Calculated properties

compound, symmetry, case, method, remark, result
non-crystalline SiBCN with 8 atom % H (represented by Si28B24N54C8H10), -, "reaction B-N + H2O → B-OH + H-N of one molecule with one B-N bond, at one 1.45 Å bond chosen for a low-lying TS, where the attacked B has 3 N neighbors and the leaving N has 1 H and 2 B, at 104° and 118° to the bond", rev-vdW-DF2 on r²SCAN+rVV10 geometries, "barely checked against measurements; the glass is a bond-switching model; this glass's gap and easiest reactions may be those of defects; probably about 0.2 eV too low, to judge by coupled cluster on molecules; the attacked bond doesn't fully break", energy of the activated complex relative to the free gas and the bare glass -0.25 eV
amorphous indium gallium zinc oxide with an atomic ratio of In:Ga:Zn = 3:1:1, -, "In atom (bonded to 6 O; 2.80 Å from the defect) at an O vacancy holding one H (charge -1; as H on metal; the missing O was bonded to 3 In and 1 Ga; nearest metals Ga at 1.4 Å, In at 2.0 Å, In at 2.5 Å, In at 3.6 Å and Ga at 3.9 Å)", LAK on r²SCAN geometries, "such values missed their lab check, which had only other elements; a learned potential made the glass; metals trap two of the electrons, and in HSE06 such forms are almost never as stable as charge +1", quadrupole coupling constant C_Q of ¹¹⁵In 153 MHz
cubic BP, #216, "coherent twin boundary with (111) as the twin plane, twinned by rotation, polarity preserved", HSE06 on r²SCAN geometries, -, change in electron potential energy across the fault in the direction of the cation face -0.049 eV
monoclinic HfO2(001) film on an amorphous SiO2 substrate, -, Hf atom (bonded to 5 O at 2.05 to 2.23 Å and 1 Si at 2.75 Å; 2.0 Å from the defect's centre; 1.2 Å into the monoclinic HfO2 from the interface) at an O vacancy (charge -1; spin moment 1 μB; 0.5 Å into the monoclinic HfO2 from the interface) in a stack, HSE06, one small model of the interface, IAO atomic charge of hafnium in the electronic ground state 1.17 e
the gas-phase reaction GaMe2Cl + HF → GaMe2F + HCl, -, -, ωB97M-V//PBE0-D3(BJ), -, ΔrH(298 K) 25.0 kJ/mol; Gibbs free energy of reaction at 298 K and 1 bar 23 kJ/mol; Gibbs free energy of reaction at 500 K and 1 bar 22 kJ/mol; Gibbs free energy of reaction at 700 K and 1 bar 21 kJ/mol
bixbyite In2O3, -, "vacant indium site paired with a substitutional magnesium impurity at the indium site (Va_In–Mg_In), charge state -1, total spin 1/2, In sites with CN = 6 (avg. In–O 2.18 Å) and CN = 6 (avg. 2.19 Å), point group ≈ C1", HSE06, -, total spin population on the In atoms 0.00 electrons; total spin population on the Mg atoms 0.00 electrons; total spin population on the O atoms 1.00 electrons
isolated Mo adatom on Co(0001) with 25% Ag in the top layer, -, -, transition-state theory on r²SCAN+rVV10 with RPBE's prefactor, "not checked against measurements; functionals disagree on its spin; the added element's arrangement is assumed; the prefactor is assumed, and may be tenfold off", adatom-surface atom exchange rate per path at 25 °C 0.00080 s⁻¹; adatom-surface atom exchange rate per path at 100 °C 1.3 s⁻¹; adatom-surface atom exchange rate per path at 250 °C 5600 s⁻¹; adatom-surface atom exchange rate per path at 400 °C 590000 s⁻¹
Co_4 on clean Si(100)-p(2×2) with buckled dimers, -, "most stable cluster geometry obtained, surface reaction not included", PBEsol, the same calculation in r2SCAN+rVV10 missed its lab check; an atom lies within the surface; rests on an intact structure that is metastable against reacting with the surface; its magnetic state differs between methods; the flat form isn't level, formation energy per metal atom (reference: bulk metal) 0.44 eV; binding energy per atom relative to free atoms (positive = bound) 5.38 eV